LiAlSe2 (space group I-42d), -2.4% uniaxial strain along [100], other dimensions held | LDA | average electron effective mass: 0.38 m_e
Co4Zn3Sn (space group I4/mmm) | HSE06 | frequency of the lowest Γ-point optical mode (negative values denote imaginary frequencies): 144.7 1/cm
corundum-type Mg4Ta2O9 (space group P-3c1), +1.5% biaxial strain in the (0001) plane | r2SCAN | calculated smallest valence-to-conduction band gap at the same k-point: 4.639 eV
FrCsAu6Se4 (space group C2/m), +2.4% biaxial strain in the (010) plane, other dimensions held | r2SCAN (remark: doubtful: it relaxed to a cell whose proportions differ from the given one's by over 8%) | orientationally averaged effective hole mass (harmonic average): 0.672 m_e | energy relative to the unstrained structure: 2.504 meV per atom | average in-plane stress (tensile positive): 0.532 GPa